DFT results

[r2SCAN] Au₂GeP₂ (space group No. 12): (ρλ)_max (worst transport axis) = 38.9 ×10⁻¹⁶ Ω m²
[r2SCAN] Ti₂Mn₃Ge (space group No. 194): (ρλ)_max (worst transport axis) = 29.9 ×10⁻¹⁶ Ω m², spin polarization of the current = 44 %
[r2SCAN] Sr₆CaH₁₂ (space group No. 148): (ρλ)_max (worst transport axis) = 60.8 ×10⁻¹⁶ Ω m², spin polarization of the current = -26 %
[r2SCAN] Hf₃Pd₇ (space group No. 12): (ρλ)_max (worst transport axis) = 70.4 ×10⁻¹⁶ Ω m²
[r2SCAN+rVV10] TaSeS (space group No. 164): (ρλ)_max (worst transport axis) = 210 ×10⁻¹⁶ Ω m², spin polarization of the current = 12 %
[r2SCAN] Sc₂NiPt₃ (space group No. 65): (ρλ)_max (worst transport axis) = 21.2 ×10⁻¹⁶ Ω m²
[r2SCAN] CaIn₂Sn₆ (space group No. 12): (ρλ)_max (worst transport axis) = 19.2 ×10⁻¹⁶ Ω m²
[r2SCAN] Cu5FeS4 (space group Pm): (ρλ)_max (worst transport axis) = 982 ×10⁻¹⁶ Ω m²
[r2SCAN] VWMo (space group Amm2): (ρλ)_max (worst transport axis) = 10.9 ×10⁻¹⁶ Ω m²
[r2SCAN] MoNiRu (space group No. 11): (ρλ)_max (worst transport axis) = 11.8 ×10⁻¹⁶ Ω m²
[r2SCAN] CaMg₂Au₄ (space group No. 139): (ρλ)_max (worst transport axis) = 19.0 ×10⁻¹⁶ Ω m²
[r2SCAN] Ca2Rh3Ir (space group P63/mmc): (ρλ)_max (worst transport axis) = 14.6 ×10⁻¹⁶ Ω m²
[r2SCAN] Rh₂Zn₂Ge (space group No. 127): (ρλ)_max (worst transport axis) = 19.7 ×10⁻¹⁶ Ω m²
[r2SCAN] HfTi₅Mn₄ (space group No. 123): (ρλ)_max (worst transport axis) = 31.8 ×10⁻¹⁶ Ω m², spin polarization of the current = -23 %
[r2SCAN] Ti₃Ni₂Cu (space group No. 65): (ρλ)_max (worst transport axis) = 15.0 ×10⁻¹⁶ Ω m²
[r2SCAN] CaMgAu₂Ga₂ (space group No. 164): (ρλ)_max (worst transport axis) = 27.5 ×10⁻¹⁶ Ω m²
[r2SCAN] ScPtIn₂ (space group No. 63): (ρλ)_max (worst transport axis) = 21.9 ×10⁻¹⁶ Ω m²
[r2SCAN] ScMgZr (space group P4/nmm): (ρλ)_max (worst transport axis) = 38.2 ×10⁻¹⁶ Ω m²
[r2SCAN] TaMoFe (space group No. 129): (ρλ)_max (worst transport axis) = 36.3 ×10⁻¹⁶ Ω m²
[r2SCAN] TaWIr₂ (space group No. 123): (ρλ)_max (worst transport axis) = 7.99 ×10⁻¹⁶ Ω m²
[r2SCAN] Hf₆ON (space group No. 163): (ρλ)_max (worst transport axis) = 32.4 ×10⁻¹⁶ Ω m²
[r2SCAN] CaCoSi₃ (space group No. 107): (ρλ)_max (worst transport axis) = 18.4 ×10⁻¹⁶ Ω m²
[r2SCAN] Y2Rh2Al (space group Immm): (ρλ)_max (worst transport axis) = 32.8 ×10⁻¹⁶ Ω m²
[r2SCAN] Ca₃Mg₄Ag₄ (space group No. 71): (ρλ)_max (worst transport axis) = 19.2 ×10⁻¹⁶ Ω m²
[r2SCAN+rVV10] Ta₂PtTe₆ (space group No. 12): (ρλ)_max (worst transport axis) = 112 ×10⁻¹⁶ Ω m²
[r2SCAN] Pt₂Ag₂B (space group No. 127): (ρλ)_max (worst transport axis) = 34.7 ×10⁻¹⁶ Ω m²
[r2SCAN] SrGaSi (space group No. 47): (ρλ)_max (worst transport axis) = 37.8 ×10⁻¹⁶ Ω m²
[r2SCAN] Rh2InTe (space group P21/c): (ρλ)_max (worst transport axis) = 57.9 ×10⁻¹⁶ Ω m²
[r2SCAN] Sr₂MnNi₃Ge₄ (space group No. 115): (ρλ)_max (worst transport axis) = 44.9 ×10⁻¹⁶ Ω m², spin polarization of the current = 23 %
[r2SCAN] VAs (space group P-6m2): (ρλ)_max (worst transport axis) = 48.2 ×10⁻¹⁶ Ω m²
[r2SCAN+U] AgMn3(CO3)4 (space group R32): (ρλ)_max (worst transport axis) = 73.1 ×10⁻¹⁶ Ω m², spin polarization of the current = 100 %
[r2SCAN] Hf₂ZrTiN (space group No. 123): (ρλ)_max (worst transport axis) = 14.4 ×10⁻¹⁶ Ω m²